Computed values

compound, space group, system, theory, remark, result
Ta(CH3)3Cl2* dissociation into Ta(CH3)3Cl* and Cl* on Si-terminated TaSi2(10-12) with 17.7 preadsorbed Ta atoms per nm², -, A = 1.53 nm², optB88-vdW//rev-vdW-DF2, "the same calculation in rev-vdW-DF2 missed its lab check on clean surfaces' barriers; the surface itself rearranges; it may split as it lands; the layer has a lower arrangement that the search missed; the barrier may be far too high, as the path may not begin at the reactant's lowest pose", activation energy from the adsorbed reactant 0.43 eV
Hf, P63/mmc, "cleavage on the (10-10) plane, cut between atomic planes 1.84 Å apart", r²SCAN, not checked against measurements; r2SCAN probably overstates the clean faces' magnetism, Griffith work of fracture after relaxation in a 1×1 in-plane cell (both fracture surfaces together) 4.10 J m-2; ideal work of separation W_sep to create two unrelaxed surfaces 4.15 J m-2; ideal cleavage strength (rigid separation) 21.3 GPa; crack opening at the maximum of the traction–separation curve 0.72 Å; unrelaxed work of separation per bond broken 0.70 eV
reaction of Ta(CH3O)3F2 with CH3OH to form Ta(CH3O)4F and HF in the gas phase, -, -, ωB97X-D3(BJ), -, "Ta-O distance (new bond, first product) 1.89 Å; first-product Mayer bond order for the newly created Ta–O bond 1.11; partial atomic charge (Hirshfeld) on Ta in product 1 0.88 e; r_H–F (new bond in product 2) 0.93 Å; second-product Mayer bond order for the newly created H–F bond 0.97"
"amorphous mixed oxide of indium, gallium and zinc in the atomic proportions 3:2:1", -, "In atom (neighbours O at 2.06, 2.06, 2.14, 2.25 and 2.26 Å; nearest metal Ga at 2.89 Å; 2.01 Å from the defect) at an O vacancy with one H 3.4 Å away (charge 0; as H on metal; the missing O was bonded to 2 In and 2 Ga; the metals nearest to the vacant site are Ga at 1.9 Å, In at 2.0 Å, Zn at 2.2 Å, Ga at 2.9 Å and Zn at 3.7 Å)", r²SCAN, a learned potential made the glass; this form is never the stable one in HSE06, s-orbital spin population in the atom's PAW sphere 0.012 electrons; p-electron spin moment of the atom within its PAW sphere 0.012 electrons; d component of the site-projected spin magnetisation (PAW sphere) 0.009 electrons
"amorphous mixed oxide of indium, gallium and zinc in the atomic proportions 4:1:1", -, "O atom (bonded to 3 In and 1 Ga; to 3 In without the defect; 3.54 Å from the defect) at interstitial H (charge -1; as H on metal; nearest metals In at 1.8 Å, In at 3.1 Å, In at 3.4 Å, In at 3.5 Å and In at 3.5 Å)", r²SCAN, "not checked against measurements; a learned potential made the glass; usually not the lowest form at this charge; without the cell's charged background, about 0.2 eV higher per unit of positive charge; with the core hole its sign may differ", "initial-state O 1s binding energy relative to the average for oxygen in the defect-free film -0.15 eV; ΔE_B(O 1s, initial state) with respect to the same site in the defect-free cell 0.04 eV"
w-aluminum nitride, -, "Na_{Al} defect, charge +1, spin 3/2, about C3v symmetry, nucleus: N with 4 Al at 1.87 to 1.90 Å, 2.85 Å from the atom with the most spin, mean of 6 alike", DD-PBE0 on HSE06 geometries, -, a_iso(¹⁴N) 1.00 MHz; dipolar hyperfine coupling T of ¹⁴N (A∥ = A_iso + 2T) 0.89 MHz; ¹⁴N NQCC -0.07 MHz; net spin within the atom's Voronoi cell 0.045 electrons
InAlP2, "P-4m2, no. 115", "Ga_{In} defect, μ_i = μ_i(pure element) for every species", r2SCAN with HSE06 band edges, not checked against measurements, ΔH_f (E_F = E_VBM + E_g/2) -0.25 eV; most stable charge state with the Fermi level at midgap 0.00 e
"Re-doped β-Ga2O3 (C2/m, 8.33% of Ga sites substituted, 3.2×10²¹ cm⁻³)", -, "neutral dopant in a periodic supercell, site coordinated by 6 O, undoped r2SCAN lattice parameters, without SOC", r²SCAN, "not checked against measurements; dopant states pin the Fermi level, so the carrier count is an estimate", "doping-induced shift of the lowest level of the split conduction band edge (minority spin) 0.139 eV; weight of the conduction band minimum (CBM) state in its lowest split level, minority spin 88 %; energy of the second-lowest minority-spin CBM-derived level relative to the undoped CBM 0.618 eV; minority-spin spectral weight of the second-lowest level of the split conduction band edge 8 %"
bare Cu(111), -, "band of the N-C stretch of C bonded to two C and N (mixed with the C-C stretch of CH bonded to two C; one mode per cell) at the reacting site after the step aniline → NHPh* + H* (aniline dissociates at a bond to H), 0.9 nm² cell", rev-vdW-DF2, not checked against measurements; the product may have lower forms, "integrated IR absorption intensity per cell, polarised along the surface normal 1.7 km/mol"
a free-standing (001) film of 2 cation layers cut from antipolar orthorhombic (Pbca) HfO2, -, "indexed on a 10.0 × 5.2 × 5.0 Å cell, bare", HSE06 on r2SCAN+rVV10 geometries, "not checked against measurements; the film left that phase as it relaxed, and what it became depends on the search", slab energy in excess of the bulk crystal divided by the total area of both surfaces 1.106 J m-2; ΔE vs. bulk monoclinic (P21/c) 956.0 meV per cation
amorphous In-Ga-O with In:Ga = 1:2, -, "O atom (bonded to 1 In and 2 Ga; to 1 In and 3 Ga without the defect; 3.22 Å from the defect) at an O vacancy (charge 0; the missing O was bonded to 2 In and 1 Ga; nearest metals In at 1.6 Å, Ga at 1.8 Å, In at 2.7 Å, Ga at 3.0 Å and Ga at 3.3 Å)", r²SCAN, not checked against measurements; a learned potential made the glass; with the core hole its sign may differ, "initial-state O 1s binding energy relative to the average for oxygen in the defect-free film -0.21 eV; ΔE_B(O 1s, initial state) with respect to the same site in the defect-free cell -0.20 eV"
isolated Hf adatom on Fe(100), -, -, RPBE, -, "minimum adatom–Fe distance in the ground-state adsorption geometry 2.53 Å; perpendicular height over the clean surface's highest atom, in the most favorable site 1.53 Å; Bader charge at the most stable site 0.67 e; adatom spin moment magnitude (Hirshfeld) at the preferred adsorption site 0.95 μB"
crystalline InAs (F-43m) containing 6.25 N_As impurities per hundred As sites (1.1×10²¹ cm⁻³), -, "periodically repeated neutral impurities, r2SCAN+rVV10 lattice of the pure host", r²SCAN, not checked against measurements, mean Δa/a_0 (free cell) -1.152 %; linear lattice strain per unit dopant concentration -10.37 Å³; computed lattice-strain component of ΔE_g upon doping 0.190 eV
"amorphous mixed oxide of indium, gallium and zinc in the atomic proportions 1:1:4", -, "O atom (bonded to 1 In and 3 Zn; 2.73 Å from the defect) at an O vacancy holding one H (charge -1; as H on metal; the missing O was bonded to 1 In and 3 Zn; nearest metals Zn at 1.7 Å, Zn at 1.9 Å, Zn at 2.0 Å, In at 2.4 Å and Zn at 3.6 Å)", r²SCAN, "such values missed their lab check; a learned potential made the glass; it may ionize in a larger cell; metals trap two of the electrons, and in HSE06 such forms are almost never as stable as charge +1; includes a lasting rearrangement of the glass", C_Q(¹⁷O) 3.88 MHz; η (EFG) 0.28
first transition state in the aqueous oxidation of the Si-Ge bond of SiH(GeH3)(OH)-GeH3 (a cluster model of SiGe) by H2O2 with NH3, -, "3 further explicit waters, etchant at 1 mol/L, its parts already together, multistep oxidation; at this point: Si-O forms and H transfer", B3LYP-D4/C-PCM, -, "Si–Ge(leaving group) distance 2.394 Å; magnitude of the imaginary wavenumber 760 cm^-1; bond-forming Si–O distance 2.624 Å; ∠(forming bond, bond to LG) 79 deg"
N out-diffusion at the Si-terminated tetragonal MoSi2(112) surface, -, "N coverage 4.8 nm⁻² (4 per cell), least strongly bound atom, lowest-energy site at depth 2.15–4.3 Å → lowest-energy subsurface site at depth ≤ 2.15 Å, others stay on the surface", rev-vdW-DF2, "not checked against measurements; not the effective barrier, as the route passes a lower minimum that would trap the atom", "saddle-point energy relative to the initial site, ZPE not included 0.56 eV"